Calculated properties

We ran rev-vdW-DF2 on Nb5 P3 (space group Pnma) and found that its ω$_{max}$ (no LO–TO splitting) is 446 cm⁻¹, its zero-point energy is 0.044 eV per atom and its molar vibrational entropy at 298 K (per mole of formula units) is 204.9 J/(mol K).

We ran rev-vdW-DF2 on Mo8 P5 (space group Pm) and found that its ω$_{max}$ (no LO–TO splitting) is 501 cm⁻¹, its zero-point energy is 0.046 eV per atom and its molar vibrational entropy at 298 K (per mole of formula units) is 325.3 J/(mol K).

When Br2 Ti1 (space group P$\bar{3}$m1) is calculated with rev-vdW-DF2 (remark: has imaginary modes; open d shells are described poorly without a U), the ω$_{max}$ (no LO–TO splitting) is 301 cm⁻¹, the zero-point energy is 0.028 eV per atom and the molar vibrational entropy at 298 K (per mole of formula units) is 111.1 J/(mol K).

When orthorhombic WP$_{2}$ is calculated with rev-vdW-DF2, the ω$_{max}$ (no LO–TO splitting) is 526 cm⁻¹, the zero-point energy is 0.053 eV per atom and the molar vibrational entropy at 298 K (per mole of formula units) is 65.6 J/(mol K).

We ran rev-vdW-DF2 on orthorhombic Ni$_{2}$Si and found that its ω$_{max}$ (no LO–TO splitting) is 396 cm⁻¹, its zero-point energy is 0.043 eV per atom and its molar vibrational entropy at 298 K (per mole of formula units) is 79.2 J/(mol K).

We ran rev-vdW-DF2 on ReO3-type TiF$_{3}$ (remark: open d shells are described poorly without a U) and found that its ω$_{max}$ (no LO–TO splitting) is 507 cm⁻¹, its zero-point energy is 0.052 eV per atom and its molar vibrational entropy at 298 K (per mole of formula units) is 93.7 J/(mol K).

When P1 Pd6 (space group P2$_{1}$/c) is calculated with rev-vdW-DF2, the ω$_{max}$ (no LO–TO splitting) is 396 cm⁻¹, the zero-point energy is 0.029 eV per atom and the molar vibrational entropy at 298 K (per mole of formula units) is 254.0 J/(mol K).

We ran rev-vdW-DF2 on WCl5 (space group C2/m) (remark: open d shells are described poorly without a U) and found that its ω$_{max}$ (no LO–TO splitting) is 391 cm⁻¹, its zero-point energy is 0.033 eV per atom and its molar vibrational entropy at 298 K (per mole of formula units) is 216.4 J/(mol K).

We ran rev-vdW-DF2 on Nb4O5 (space group P42/nmc) (remark: open d shells are described poorly without a U) and found that its ω$_{max}$ (no LO–TO splitting) is 664 cm⁻¹, its zero-point energy is 0.065 eV per atom and its molar vibrational entropy at 298 K (per mole of formula units) is 161.4 J/(mol K).

When hcp Ru (space group P63/mmc) is calculated with rev-vdW-DF2, the ω$_{max}$ (no LO–TO splitting) is 261 cm⁻¹, the zero-point energy is 0.036 eV per atom and the molar vibrational entropy at 298 K (per mole of formula units) is 27.9 J/(mol K).

We ran rev-vdW-DF2 on Al10 V1 (space group Fd$\bar{3}$m) and found that its ω$_{max}$ (no LO–TO splitting) is 411 cm⁻¹, its zero-point energy is 0.042 eV per atom and its molar vibrational entropy at 298 K (per mole of formula units) is 286.5 J/(mol K).

We ran rev-vdW-DF2 on MnP-type RhSi and found that its ω$_{max}$ (no LO–TO splitting) is 421 cm⁻¹, its zero-point energy is 0.045 eV per atom and its molar vibrational entropy at 298 K (per mole of formula units) is 50.7 J/(mol K).

We ran rev-vdW-DF2 on Co1 Zn13 (space group C2/m) and found that its ω$_{max}$ (no LO–TO splitting) is 251 cm⁻¹, its zero-point energy is 0.024 eV per atom and its molar vibrational entropy at 298 K (per mole of formula units) is 559.3 J/(mol K).

We ran rev-vdW-DF2 on V6O13 (space group C2/m) (remark: its phonons are doubtful; open d shells are described poorly without a U) and found that its ω$_{max}$ (no LO–TO splitting) is 886 cm⁻¹, its zero-point energy is 0.069 eV per atom and its molar vibrational entropy at 298 K (per mole of formula units) is 337.5 J/(mol K).

When MoZn6 (space group Fm-3m) is calculated with rev-vdW-DF2, the ω$_{max}$ (no LO–TO splitting) is 240 cm⁻¹, the zero-point energy is 0.027 eV per atom and the molar vibrational entropy at 298 K (per mole of formula units) is 256.1 J/(mol K).

We ran rev-vdW-DF2 on L10 PdZn and found that its ω$_{max}$ (no LO–TO splitting) is 221 cm⁻¹, its zero-point energy is 0.026 eV per atom and its molar vibrational entropy at 298 K (per mole of formula units) is 72.9 J/(mol K).